Calculated properties

NbCu₃Te₂Se₂ (201) [Cmm2, orthorhombic]; r2SCAN+rVV10 (remark: may be polar); surface energy: 0.74 J/m²